[rev-vdW-DF2] BH3/Ir(111) with 3.1 acac nm⁻² preadsorbed, 1.61 nm² cell, acac: acetylacetonate (remark: an adsorbed state may be short-lived; the layer has a lower arrangement that the search missed; the search may have missed a lower arrangement of the layer): shortest B–Ir bond length between adsorbate and surface = 2.12 Å, shortest H–Ir bond length between adsorbate and surface = 1.80 Å, longest boron-hydrogen bond length in the adsorbate = 1.34 Å